DFT results

hybrid DFT (HSE06) gives Ba4SiGeS4Se4 (Pm, monoclinic) (remark: doubtful: it includes the strain energy of another functional's geometry) an energy relative to the composition-weighted average of Ba2SiS2Se2 and Ba2GeS2Se2 in their P21/m forms of 0.618 meV atom⁻¹.